{"formula": "ordered W0.5Mo0.5Se2", "sg": "P-6m2", "xc": "r²SCAN shifted to the HSE06 gap + SOC", "refractive index at 589 nm (across c)": 4.69, "refractive index at 589 nm (along c)": 3.34}
{"formula": "Ba5Mg4Au4", "sg": "I4/m", "xc": "r²SCAN", "formation energy [eV/atom]": -0.5}
{"formula": "ordered Hf0.5Zr0.5", "sg": "P-6m2", "xc": "r²SCAN", "interband ε2 (0.5 eV)": 28, "interband ε2 (0.75 eV)": 45, "interband ε2 (1 eV)": 43, "interband ε2 (1.25 eV)": 31, "interband ε2 (1.5 eV)": 33, "interband ε2 (2 eV)": 32}
{"formula": "In3AsP2", "sg": "Cc", "xc": "GW (G₀W₀@r²SCAN)", "calculated band gap [eV]": 1.0}